{"compound": "zinc-blende SiGe", "space_group": "F-43m", "system": "interstitial vanadium (V, which isn't a vacancy), an ordered alloy, charge 0, spin 1/2, about C3v symmetry, nucleus: Ge with 4 Si at 2.38 to 2.40 Å, 4.91 Å from the atom with the most spin", "method": "HSE06", "remark": "the ground state is unsure", "net spin on the atom (in its Voronoi cell) [electrons]": 0.020, "net s spin on the atom (in its PAW sphere) [electrons]": 0.006, "net p spin on the atom (in its PAW sphere) [electrons]": 0.015, "net d spin on the atom (in its PAW sphere) [electrons]": -0.001}
{"compound": "GaN (gallium mononitride)", "system": "Au interstitial, charge +2, spin 1/2, about Cs symmetry, nucleus: Au with 2 N at 1.90 to 2.08 Å and 2 Ga at 2.33 to 2.42 Å, part of the defect, 1.9 Å from the atom with the most spin", "method": "PBEsol on HSE06 geometries", "net spin on the atom (in its Voronoi cell) [electrons]": 0.117}
{"compound": "rutile germanium(IV) oxide", "space_group": "P4_2/mnm", "system": "Si substitutional on Ge complexed with a Ga substitutional on Ge, charge 0, spin 1/2, about Cs symmetry, nucleus: Si with 6 O at 1.74 to 1.84 Å, part of the defect, 1.84 Å from the atom with the most spin", "method": "PBEsol on HSE06 geometries", "net spin on the atom (in its Voronoi cell) [electrons]": -0.006}
{"compound": "cubic Y2O3", "space_group": "Ia-3", "system": "Si on Y's site next to a vacancy of O, charge +2, spin 1/2, on the Y site with 6 O at a mean 2.28 Å, about C1 symmetry, nucleus: Y with 5 O at 2.19 to 2.41 Å, 4.08 Å from the atom with the most spin", "method": "PBEsol on HSE06 geometries", "net spin on the atom (in its Voronoi cell) [electrons]": 0.216}
{"compound": "monoclinic zirconium(IV) oxide", "space_group": "P2_1/c", "system": "Y substitutional on Zr complexed with a Cl substitutional on O, charge +1, spin 1/2, on the O site with 3 Zr at a mean 2.09 Å, about C1 symmetry, nucleus: Cl with 2 O at 2.37 to 2.70 Å, 3 Zr at 2.47 to 3.03 Å and 1 Y at 2.74 Å, part of the defect, 2.37 Å from the atom with the most spin", "method": "HSE06", "remark": "this charge is never the stable one", "net spin on the atom (in its Voronoi cell) [electrons]": 0.137, "net s spin on the atom (in its PAW sphere) [electrons]": 0.009, "net p spin on the atom (in its PAW sphere) [electrons]": 0.107, "net d spin on the atom (in its PAW sphere) [electrons]": 0.005}
{"compound": "rutile SnO2", "space_group": "P42/mnm", "system": "Al on Sn's site next to Al on Sn's site, charge -1, spin 1/2, about Cs symmetry, nucleus: Sn with 6 O at 2.05 to 2.10 Å, 4.69 Å from the atom with the most spin, mean of 2 alike", "method": "DD-PBE0 on HSE06 geometries", "net spin on the atom (in its Voronoi cell) [electrons]": 0.000}
{"compound": "4H-SiC", "space_group": "P63mc", "system": "P on Si's site next to interstitial F, 4H polytype, charge +1, spin 1/2, on the quasi-cubic site of Si, about C1 symmetry, nucleus: Si with 4 C at 1.83 to 1.88 Å, 1.83 Å from the atom with the most spin", "method": "PBEsol on HSE06 geometries", "remark": "this charge is never the stable one", "net spin on the atom (in its Voronoi cell) [electrons]": 0.019}
{"compound": "MgO (magnesium monoxide)", "system": "Mg vacancy complexed with a Sc substitutional on Mg, charge +2, spin 3/2, about C2v symmetry, nucleus: Sc with 6 O at 2.05 to 2.17 Å, part of the defect, 3.57 Å from the atom with the most spin", "method": "PBEsol on HSE06 geometries", "net spin on the atom (in its Voronoi cell) [electrons]": -0.001}
{"compound": "Si2N2O (disilicon dinitride oxide)", "space_group": "Cmc2_1", "system": "vanadium substitutional on Si, charge -2, spin 3/2, about C1 symmetry, nucleus: V with 1 O at 1.92 Å and 3 N at 2.04 to 2.05 Å, part of the defect and with the most spin", "method": "DD-PBE0 on HSE06 geometries", "net spin on the atom (in its Voronoi cell) [electrons]": 2.639}
{"compound": "ferroelectric orthorhombic hafnium(IV) oxide", "system": "Ti substitutional on Hf complexed with a Mg substitutional on Hf, charge -1, spin 1/2, about C1 symmetry, nucleus: Hf with 7 O at 2.02 to 2.25 Å, 2.25 Å from the atom with the most spin", "method": "HSE06", "remark": "this charge is never the stable one; the electron may be partly the host's own", "net spin on the atom (in its Voronoi cell) [electrons]": -0.010, "net p spin on the atom (in its PAW sphere) [electrons]": -0.001, "net d spin on the atom (in its PAW sphere) [electrons]": -0.010}
{"compound": "Si (elemental silicon)", "system": "substitutional Pt complexed with substitutional Bi, charge 0, spin 1/2, about Cs symmetry, nucleus: Si with 4 Si at 2.35 to 2.36 Å, 5.6 Å from the atom with the most spin", "method": "PBEsol on HSE06 geometries", "remark": "the ground state is unsure", "net spin on the atom (in its Voronoi cell) [electrons]": 0.026}
{"compound": "α-quartz silicon(IV) oxide", "system": "native O interstitial complexed with a S substitutional on O, charge +1, spin 1/2, about C1 symmetry, nucleus: Si with 4 O at 1.58 to 1.69 Å, 2.82 Å from the atom with the most spin", "method": "PBEsol on HSE06 geometries", "net spin on the atom (in its Voronoi cell) [electrons]": 0.003}
{"compound": "ordered Hf0.5Zr0.5O2", "space_group": "Pc", "system": "Y substitutional on Hf complexed with a Ti substitutional on Hf, polar orthorhombic phase, Hf and Zr in alternate (001) planes, charge 0, spin 1/2, about C1 symmetry, nucleus: Ti with 7 O at 1.87 to 2.35 Å, part of the defect, 2.14 Å from the atom with the most spin", "method": "DD-PBE0 on HSE06 geometries", "remark": "a lower, rearranged state exists", "net spin on the atom (in its Voronoi cell) [electrons]": -0.036}
{"compound": "hexagonal lanthanum sesquioxide", "system": "Sb substitutional on La, charge -1, spin 1/2, about Cs symmetry, nucleus: La with 7 O at 2.36 to 2.79 Å, 3.48 Å from the atom with the most spin, mean of 2 alike", "method": "DD-PBE0 on HSE06 geometries", "remark": "this charge is never the stable one", "net spin on the atom (in its Voronoi cell) [electrons]": 0.037}
{"compound": "alpha-aluminum(III) oxide", "system": "Ca substitutional on Al complexed with a C substitutional on Al, charge -1, spin 1/2, about C1 symmetry, nucleus: Al with 6 O at 1.83 to 1.97 Å, 2.7 Å from the atom with the most spin", "method": "r2SCAN on HSE06 geometries", "net spin on the atom (in its Voronoi cell) [electrons]": 0.010}
{"compound": "bixbyite diindium trioxide", "system": "Se substitutional on O, charge +1, spin 1/2, about C1 symmetry, nucleus: Se with 1 O at 2.36 Å and 4 In at 2.42 to 2.90 Å, part of the defect and with the most spin", "method": "HSE06", "remark": "this charge is never the stable one", "net spin on the atom (in its Voronoi cell) [electrons]": 0.414, "net s spin on the atom (in its PAW sphere) [electrons]": 0.017, "net p spin on the atom (in its PAW sphere) [electrons]": 0.271, "net d spin on the atom (in its PAW sphere) [electrons]": 0.004}